Density: theory against experiment

### A15 Nb3Ir
| source | value | notes |
|---|---|---|
| DFT-r2SCAN | 11.46 g/cm³ | calculated |
| DFT-PBE | 11.35 g/cm³ | calculated |
| DFT (LDA) | 11.92 g/cm³ | calculated |
| DFT-PBEsol | 11.73 g/cm³ | calculated |
| revTPSS | 11.63 g/cm³ | calculated |
| r2SCAN+rVV10 | 11.55 g/cm³ | calculated |
| lab | 11.52 g/cm³ | - |

### alpha-V2O5
| source | value | notes |
|---|---|---|
| r2SCAN+rVV10 | 3.5 g/cm³ | calculated |
| r2SCAN+D3 | 3.47 g/cm³ | calculated |
| rVV10 | 3.344 g/cm³ | calculated |
| HSE06+D3 | 3.33 g/cm³ | calculated |
| DFT-PBEsol | 3.448 g/cm³ | calculated |
| r2SCAN+D3(BJ) | 3.467 g/cm³ | calculated |
| PBE+D3(BJ) | 3.337 g/cm³ | calculated |
| DFT-r2SCAN | 3.39 g/cm³ | calculated |
| lab | 3.357 g/cm³ | rhombic, 291 K |
| lab | 3.36 g/cm³ | orthorhombic |
| lab | 3.35 g/cm³ | 298 K |
| lab | 3.352 g/cm³ | orthorhombic, 298 K |

### ZrSiSe (P4/nmm)
| source | value | notes |
|---|---|---|
| DFT-r2SCAN | 5.84 g/cm³ | calculated |
| DFT-PBEsol | 6.1 g/cm³ | calculated |
| PBE+D3(BJ) | 6.11 g/cm³ | calculated |
| DFT-PBE | 5.81 g/cm³ | calculated |
| r2SCAN+rVV10 | 5.92 g/cm³ | calculated |
| DFT (LDA) | 6.22 g/cm³ | calculated |
| rev-vdW-DF2 | 5.93 g/cm³ | calculated |
| lab | 5.98 g/cm³ | tetragonal, X-ray density |

### low-BaSi2O5
| source | value | notes |
|---|---|---|
| r2SCAN+rVV10 | 3.83 g/cm³ | calculated |
| DFT-HSE06 | 3.72 g/cm³ | calculated |
| DFT-r2SCAN | 3.76 g/cm³ | calculated |
| lab | 3.73 g/cm³ | given as specific gravity |
| lab | 3.7 g/cm³ | orthorhombic, 298 K |
| lab | 3.774 g/cm³ | sanbornite (β), X-ray density |